We ran r2SCAN+rVV10 on alpha-N$_2$O$_4$ and found that its calculated least direct gap is 3.13 eV.
We ran DFT-HSE06 on C$_{11}$H$_{13}$NO$_3$S in #2 and found that its calculated least direct gap is 3.59 eV and its calculated band gap with spin-orbit coupling is 3.59 eV.
We ran DFT-HSE06 on Na$_2$PHS$_4$ in #31 and found that its calculated least direct gap is 3.74 eV and its calculated band gap with spin-orbit coupling is 3.30 eV.
When OsUCsO$_6$ in #74 is calculated with DFT-r2SCAN, the calculated least direct gap is 0.60 eV and the calculated band gap with spin-orbit coupling is 0.34 eV.
When CuSb$_3$P$_6$O$_{24}$ in #146 is calculated with DFT-HSE06, the calculated least direct gap is 3.00 eV and the calculated band gap with spin-orbit coupling is 2.98 eV.
When PaTlLiTe$_3$ in #11 is calculated with DFT-HSE06, the calculated least direct gap is 2.13 eV.
When NpCe$_4$S$_{10}$ in #87 is calculated with DFT-r2SCAN, the calculated least direct gap is 1.01 eV and the calculated band gap with spin-orbit coupling is 0.85 eV.
We ran DFT-HSE06 on CoCd$_2$PbF$_8$ in #10 and found that its calculated least direct gap is 4.64 eV and its calculated band gap with spin-orbit coupling is 4.47 eV.